Task: estimate the rev-vdW-DF2 result for the reaction Ni(acac)2* → Ni(acac)* + acac* on Ni/Si-terminated NiSi(010) (axes b < a < c) (acac: acetylacetonate) (remark: this method puts whole depositions too far uphill).
Answer: reaction energy with each species adsorbed separately -1.42 eV

Q: What does r2SCAN+rVV10//rev-vdW-DF2 give for the MoSi2(110) surface step SiH2CH3(a) → SiHCH3(a) + H(a) (tetragonal phase, Mo/Si-terminated) (remark: not checked against measurements)?
A: The reaction energy with each species adsorbed separately is -0.38 eV.

Q: What does r2SCAN on r2SCAN+rVV10 geometries give for a surface Rh atom (bonded to 9 Rh, and to 2 C of the adsorbate; 0.2 Å above the adsorbate-free surface's top heavy atom) beside intact adsorbed Pt(MeCp)Me3 on clean Rh(111) surface (adsorbate coverage of 1.01 per nm²) (remark: partly dissociated, with a bond stretched by over 18%)?
A: The Bader atomic charge q(Rh) in the electronic ground state is 0.07 e and the Bader charge on Rh in the core-hole state, including the charge of the hole is -0.06 e.

Q: What does r2SCAN-D4/SMD//B3LYP-D4 with no outer waters give for aqueous-phase ligand substitution ([Ag(C2H8N2)(H2O)2]⁺ + C2H8N2 → [Ag(C2H8N2)2]⁺ + 2 H2O) (ligand, in any protonation state: ethylenediamine) (remark: the same calculation in ωB97M-V/SMD missed its lab check; the method's mean absolute error on like measurements is 10.1 log units)?
A: The log10 of the association constant at 25 °C is 7.1.

Task: estimate the RPBE//rev-vdW-DF2 result for the reaction H2O* + I* → HI* + OH* on Si/Ti-terminated Ti5Si3(0001) (remark: the program warned about an electronic state; only an estimate, as no saddle converged).
Answer: transition-state energy relative to the separately adsorbed reactants 1.55 eV

Q: What does harmonic transition-state theory on r2SCAN+rVV10//rev-vdW-DF2 give for the reaction Al(CH3)2Cl* → Al(CH3)Cl* + CH3* on Al-terminated RuAl(100) precovered with 2.5 Me-amd per nm² (1.61 nm² cell, Me-amd: N,N'-dimethylacetamidinate) (remark: the same calculation in rev-vdW-DF2 missed its lab check on clean surfaces' barriers; the layer rearranges into a higher form than its reference, and a lower one may exist; may be too fast, as any rise to the separated fragments isn't counted)?
A: The lg(k_fwd/s⁻¹) at 200 °C is 2.0, the lg(k_fwd/s⁻¹) at 300 °C is 3.9 and the lg(k_fwd/s⁻¹) at 400 °C is 5.3.

Task: estimate the rev-vdW-DF2//r2SCAN+rVV10 result for the removal of one surface atom as NH3(g) on 6.0 nm⁻² HF adsorbed on β-Si3N4(10-10) with 4.5 nm⁻² NH2 and 4.5 nm⁻² NH (surface area of 1.32 nm² per cell) (remark: not checked against measurements; an upper bound).
Answer: E_rem, lowest value among the sites found, any ligands sourced from the surface 0.44 eV

Q: What does HSE06 give for the (Fe_Ga + In_Ga) complex in beta-Ga2O3 (charge +1, spin 2, on the Ga site with 6 O at a mean 2.00 Å and the Ga site with 6 O at a mean 2.00 Å, about C1 symmetry, nucleus: In with 6 O at 2.06 to 2.21 Å, part of the defect, 3.12 Å from the atom with the most spin) (remark: the ground state is unsure; the isotropic part lacks core polarization)?
A: The smallest-magnitude principal value of the ¹¹⁵In hyperfine tensor is 17.1 MHz, the principal ¹¹⁵In hyperfine coupling constant of intermediate magnitude is 17.6 MHz and the ¹¹⁵In HFC tensor principal value of greatest magnitude is 20.8 MHz.

Task: estimate the binary-encounter-Bethe (BEB) theory on Hartree-Fock orbitals with an ωB97M-V threshold result for gaseous SiF3(iPr-amd) (name: (N,N'-diisopropylacetamidinato)trifluorosilane) (remark: not checked against measurements).
Answer: Maxwell-averaged electron ionisation rate coefficient ⟨σv⟩ at T_e = 2 eV 3.6e-16 m³/s, Maxwell-averaged electron ionisation rate coefficient ⟨σv⟩ at T_e = 3 eV 3.1e-15 m³/s, Maxwell-averaged electron ionisation rate coefficient ⟨σv⟩ at T_e = 5 eV 2.4e-14 m³/s and Maxwell-averaged electron ionisation rate coefficient ⟨σv⟩ at T_e = 10 eV 1.5e-13 m³/s

Task: estimate the G₀W₀@r2SCAN + r2SCAN relaxation energies result for the point defect S_F in rhombohedral AlF3 (remark: an unsure finite-size correction; the carriers may be the host's own; a charge may not be stable; the host's gap may be too narrow; not converged with the cell's size; not checked against measurements).
Answer: trap level E_t − E_v (3+/4+) 2.57 eV

Task: estimate the HSE06 result for a single O vacancy near where noncrystalline Al2O3 meets the (11-20) face of ZnO (4.2 Å deep in the a-Al2O3 layer measured from interface 2, bonded to 3 Al) (remark: one site in one model).
Answer: total spin magnetic moment (q = 0) 0.00 μB and smallest Al-Al interatomic distance across the vacant site (charge state 0) 2.88 Å

Q: What does r²SCAN give for a Ga atom (bonded to 4 O; 3.01 Å from the defect) at interstitial H (charge -1; as a hydroxyl; nearest metals Zn at 2.3 Å, Ga at 2.3 Å, In at 2.5 Å, Ga at 2.8 Å and Ga at 3.0 Å) in In-Ga-Zn oxide (amorphous, 1:4:1 metal atomic ratio) (remark: not checked against measurements; a learned potential made the glass; metals trap two of the electrons, and in HSE06 such forms are almost never as stable as charge +1; without the cell's charged background, about 0.2 eV higher per unit of positive charge; with the core hole its sign may differ)?
A: The initial-state Ga 1s core-level binding energy shift relative to the Ga average in the defect-free film is -0.38 eV and the change in the atom's initial-state Ga 1s binding energy on introducing the defect is -0.18 eV.

Q: What does ωB97M-V/SMD//B3LYP-D4 give for aqueous-phase silicon–nitrogen bond hydrolysis assisted by H2SO4 in silicon nitride modeled as the Si(NHSiH3)2F-NHSiH3 cluster (associative route in 1 M pre-associated etchant with 3 extra explicit solvent waters) (remark: this method missed its lab check; the change with temperature is unreliable; another of the molecules may react from a side branch more easily; ωB97M-V's Si-N barriers are far below those from measured etch rates)?
A: The ΔG‡(80 °C, largest rise from reactants or any earlier minimum, incl. off-path) is 44.8 kJ/mol, the per-bond log10 TST rate (rate in s⁻¹) for 1 M preassociated etchant at T = 80 °C is 6.2, the ΔG‡(160 °C, largest rise from reactants or any earlier minimum, incl. off-path) is 61.1 kJ/mol and the per-bond log10 TST rate (rate in s⁻¹) for 1 M preassociated etchant at T = 160 °C is 5.6.

Q: What does ωB97X-D3(BJ) give for the transition state for conversion of HfI4 and HBr into HfBrI3 and HI by homogeneous vapor-phase protonolysis (along the singlet reaction coordinate)?
A: The length of the Hf-I bond being cleaved is 2.90 Å, the Mayer bond order (MBO) of the Hf–I bond being broken is 0.64, the length of the H-Br bond being cleaved is 1.73 Å, the Mayer bond order (MBO) of the H–Br bond being broken is 0.41, the interatomic distance R(Hf-Br) of the incipient bond is 2.69 Å and the MBO(Hf···Br) for the bond being formed is 0.65.

Task: estimate the r2SCAN ΔSCF result for an added Y atom (bonded to 6 O at 2.16 to 2.46 Å and 1 Al at 3.41 Å; 2.9 Å into the monoclinic HfO2(001) from the electrode's outer plane) at Y on Hf's site (2.9 Å into the monoclinic HfO2(001) from the electrode's outer plane) in a stack of Ti3AlC–monoclinic HfO2–Ti3AlC junction with all three layers (001)-oriented (remark: atoms' shifts narrowly missed their lab check; one small model of the interface; the stack's own moments are left out; a final state screened by an electron from the metal, up to 1 eV under the poorly screened one; the oxide's binding energies are probably too high).
Answer: Y 3d binding-energy shift from gaseous YF3 (Fermi-level reference for the solid, vacuum-level reference for the gas) -8.30 eV

Task: estimate the HSE06 result for the (Ga_Zn + V_O) complex in wurtzite ZnO (total magnetic moment 1 μB for q = +2 and 0 μB for q = +1) (remark: one charge is never the lowest (negative U); the pair isn't bound at some charges; such values missed their lab check).
Answer: relaxation energy in charge state +2, from the equilibrium geometry of charge state +1 1.09 eV, Huang–Rhys factor S for relaxation in charge state +2 from the geometry of charge state +1 65, 1D effective phonon energy ħΩ, charge +2, +2/+1 CCD 14 meV, relaxation energy in charge state +1, from the equilibrium geometry of charge state +2 1.12 eV, Huang–Rhys factor S for relaxation in charge state +1 from the geometry of charge state +2 53 and 1D effective phonon energy ħΩ, charge +1, +2/+1 CCD 18 meV